Task: estimate the DFT-HSE06 result for K on Zn's site in Zn2SnO4 [P4122] (on the 4c site with 4 O neighbours at a mean 1.99 Å).
Answer: nearest-neighbour distance d_NN of K (neighbour: O), charge +1 2.30 Å, K displacement from the ideal lattice site, charge state +1 0.11 Å, nearest-neighbour distance d_NN of K (neighbour: O), charge 0 2.27 Å, K displacement from the ideal lattice site, charge state 0 0.15 Å, nearest-neighbour distance d_NN of K (neighbour: O), charge -1 2.30 Å and K displacement from the ideal lattice site, charge state -1 0.04 Å